First-principles data

Calculations on tetragonal AlScLa2O in P4/mmm with DFT-r2SCAN yield an optical reflectivity R at 450 nm of 57 %, an optical reflectivity R at 550 nm of 53 %, an optical reflectivity R at 633 nm of 52 % and an optical reflectivity R at 650 nm of 51 %.